DFT results

Compound & Space group & System & Theory & Remark & Result \\
\hline
Ca2ScRh7P3 & I-4m2 & - & HSE06 & - & density of states within about 0.4 eV of the Fermi level 0.430 states/eV per atom \\
W5Mo3 & Pmm2 & - & PBEsol & - & density of states within about 0.4 eV of the Fermi level 0.541 states/eV per atom \\
Co2AgAl & P3m1 & (11-20) slab, slab thickness = 5.4 Å & r2SCAN+rVV10 & - & magnetic moment 0.92 μB/atom \\
stannite Ag2CdGeSe4 & I-42m & - & PET-OMAD-S (machine-learned potential) & - & bulk modulus 54 GPa \\
Y2Pt5Si2 & P4/mmm & - & HSEsol & - & density of states within about 0.4 eV of the Fermi level 0.308 states/eV per atom \\
Hg4ZnSe2Te3 & R3m & (11-20) slab, slab thickness = 8.9 Å & HSE06 & - & calculated band gap 1.45 eV \\
disilicon dinitride oxide (Si2N2O) & Cmc2_1 & - & DD-RSH-CAM & - & calculated widest gap near the Fermi level 8.427 eV; calculated gap between filled and empty levels 8.427 eV \\
Zr3Pt3AlGa2 & Amm2 & - & HSE06 & - & calculated band gap 0.00 eV \\
CaMnIrGe2 & I-4m2 & (100) slab, slab thickness = 6.0 Å & HSE06 & - & magnetic moment 0.78 μB/atom \\
SrSnGeO5 & C2/c & Si substituting for Sn, 1 in 4 & LDA & doubtful: it includes the strain energy of another functional's geometry & substitution energy -2.60 eV \\
Cu4MnTe4 & I-42m & (001) slab, slab thickness = 5.9 Å & r2SCAN & - & work function 4.69 eV \\
Cd6SSe2Te3 & Cm & Ga substituting for Cd (site 5 of 6), 1 in 18 & r2SCAN+D3(BJ)-ATM & doubtful: it includes the strain energy of another functional's geometry & substitution energy 1.22 eV \\